According to r²SCAN, an In atom (bonded to 5 O at 2.06 to 2.23 Å) in low-density a-InGaZnO4 (ρ = 4.75 g/cm³) (defect-free, quenched sample 2) (remark: such values missed their lab check, which had only other elements; a learned potential made the glass) has a quadrupole coupling C_Q of ¹¹⁵In of -163 MHz and a field-gradient asymmetry η of 0.75.